First-principles data

## amorphous InGaZnO4 (cooled at 3 K/ps), In atom (with a share of the trapped electrons; neighbours O at 2.14, 2.31 and 2.35 Å; nearest metal Zn at 2.77 Å; 2.56 Å from the defect) at interstitial H (charge -1; as a hydroxyl; nearest metals Ga at 2.4 Å, In at 2.6 Å, Ga at 2.7 Å, Ga at 2.9 Å and Zn at 3.1 Å)
HSE06 ΔSCF on r2SCAN geometries results
remark: not checked against measurements; a learned potential made the glass; metals trap two of the electrons, and in HSE06 such forms are almost never as stable as charge +1; without the cell's charged background, about 0.2 eV higher per unit of positive charge
core-level In 3d binding-energy shift (relative to its element's mean in the defect-free film): -0.15 eV

## dried a-SiO2 slab with a free OH coverage of 1.4 nm⁻² and strained Si exposed at the surface, Cl atom (bonded to B; one of 3 alike) of intact adsorbed BCl3, coverage 0.69 per nm²
r2SCAN+rVV10 results
remark: one small patch, and a learned potential made the glass; the surface is metastable, as it has a lower form; at best metastable, as a reacted form is lower
bond length Cl-B: 1.82 Å
height above the adsorbate-free surface's top heavy atom: -1.3 Å